L10 AgAu (P4/mmm) (+1% uniaxial strain along [100]) was studied in PBE, where its volume per atom equals 18.0 Å³/atom.
Within r²SCAN, Nb₂S₃Se (P3m1) is found to have an electronic density of states near the Fermi level (within about 0.2 eV) of 0.852 states/eV per atom.